Simulation summary

DFT-r2SCAN run on PdPtCuGa in Pmmm finished: mean Bader basin volume (Pd) = 15.5 Å³, mean Bader basin volume (Pt) = 18.2 Å³, mean Bader basin volume (Cu) = 10.7 Å³, mean Bader basin volume (Ga) = 11.0 Å³
DFT-r2SCAN run on AlCoLa in C2/m, #12 finished: colour CIELAB (L*) = 76, colour CIELAB (a*) = 1, colour CIELAB (b*) = -1, colour CIELAB (C*) = 1
r2SCAN+rVV10 run on lanthanum sulfide (La₂S₃) in R3̄c, #167 finished: electron density of states mass = 5.5 m_e, effective density of conduction states at 300 K = 3.2e+20 per cm³, distance to the next conduction band = 0.00 eV, hole mass = 2.8 m_e, hole density of states mass = 12 m_e, effective density of valence states at 300 K = 1e+21 per cm³
DFT-HSE06 run on ThCe₂O₆ in Immm, #71 finished: calculated least direct gap = 3.56 eV, calculated band gap with spin-orbit coupling = 3.33 eV, calculated least direct gap with spin-orbit coupling = 3.41 eV